When In2Al2As3Sb (Fmm2) is calculated with HSE03, the calculated minimum direct band gap is 1.000 eV and the harmonic mean of the directional hole effective masses is 0.151 m_0.